Computed values

oxidation of the Ge–Si bond in GeH$_2$(OH)-SiH$_3$ (a cluster model of SiGe) by aqueous H$_2$O$_2$ in the presence of HF, 3 further explicit waters, etchant at 1 mol/L, its parts already together, multistep oxidation by ωB97M-V/SMD//B3LYP-D4 (remark: this method missed its lab check; no saddle was found, so a constrained structure stands in for it) -> electronic energy of the first transition state relative to the separated reactants (Si-F forms) 28.4 kJ/mol
Si–Br bond scission by HF$_2$⁻(aq) in the Si(SiH$_3$)$_3$–Br cluster representing a halogen-etched Si surface, no further explicit waters, etchant at 1 mol/L, associative path by ωB97M-V/SMD//B3LYP-D4 (remark: this method missed its lab check; no saddle was found, so a constrained structure stands in for it; with so few waters the separated reactants lie too high, so the etchant seems too reactive) -> electronic energy of the first transition state relative to the separated reactants (Si-F forms and H transfer) -23.1 kJ/mol, electronic energy of the second transition state relative to the separated reactants (Si-Br breaks) -82.5 kJ/mol
Si–As bond cleavage in SiF$_3$–AsH$_2$ (cluster model of As-doped Si) by aqueous HF$_2$⁻, 3 further explicit waters, etchant at 1 mol/L, associative path by ωB97M-V/SMD//B3LYP-D4 (remark: this method missed its lab check; no saddle was found, so a constrained structure stands in for it) -> electronic energy of the first transition state relative to the separated reactants (Si-F forms) -19.6 kJ/mol
the aqueous cleavage of the Si-Ge bond of SiH2(GeH3)-GeH3 (a cluster model of SiGe) by water, 2 further explicit waters, in pure water, direct path with no adduct by ωB97M-V/SMD//B3LYP-D4 (remark: this method missed its lab check; no saddle was found, so a constrained structure stands in for it) -> electronic energy of the first transition state relative to the separated reactants (Si-O forms, Si-Ge breaks and H transfer) 84.1 kJ/mol
hydrolysis of the Ge-Ge bond in GeH$_2$(GeH$_3$)-GeH$_3$ (a cluster model of germanium) in aqueous solution, 6 further explicit waters, in pure water, direct path with no adduct by ωB97M-V/SMD//B3LYP-D4 (remark: this method missed its lab check; no saddle was found, so a constrained structure stands in for it) -> electronic energy of the first transition state relative to the separated reactants (Ge-O forms and Ge-Ge breaks) 113.6 kJ/mol